DFT results

r2SCAN+rVV10 predicts that BiS3Sb (Cm, no. 8) has a V/N of 25.7 A^3/atom.
mBJ gives Ge3Si2Sn (Cm, no. 8) a calculated widest gap in the density of states around EF of 0.778 eV and a calculated highest occupied to lowest unoccupied eigenvalue gap of 0.778 eV.